Calculated properties

Within HSE06 ΔSCF on r2SCAN+rVV10 geometries, a Hf atom (in Cl2HHfO; bonded to O and 2 Cl, and to 2 O of the surface) of the adsorbed product of the step O-HfCl3* + H2O → O-HfCl2(OH)* + HCl (earlier: HfCl4 binds at O-H and loses Cl as HCl) on OH-terminated amorphous HfO2 (6.7 OH nm⁻²) (coverage 0.84 per nm²) (remark: not checked against measurements; one small patch, and a learned potential made the glass; the product may have lower forms; less sure for a transition metal in a compound) is found to have a Hf 4f7/2 CLS relative to Hf coordinated to 4 Cl in an isolated HfCl4 molecule of -3.00 eV.